Simulation summary

crystal, symmetry, theory, mean density of states in a window of roughly ±0.4 eV centred on EF [states/eV per atom], Γ-point frequency of the computational cell's topmost phonon branch [cm-1]
Ag2Ta3, #69, HSE06, 0.482, 188.4